Y3GeTe2 (C2/m) was studied in r²SCAN+rVV10, where its atomic volume equals 27.9 Å³/atom.